Calculated properties

crystal	symmetry	method	result
InGa4P4Sb	Cm	r2SCAN	highest phonon frequency at q = 0 for the cell used in the calculation 371.4 1/cm; excess enthalpy over a mechanical mixture of Cm In$_{5}$P$_{4}$Sb and Cm Ga$_{5}$P$_{4}$Sb 7.409 meV per atom
Ag$_{2}$B$_{2}$TeS$_{2}$Se	C2	HSE06	highest phonon frequency at q = 0 for the cell used in the calculation 684.5 1/cm